DFT results

Crystal  Space group  Method  Energy difference ΔE with respect to the zincblende phase [meV per atom]
orthorhombic ordered Si₀.₅Ge₀.₅  No. 51  RPA@r2SCAN  0.51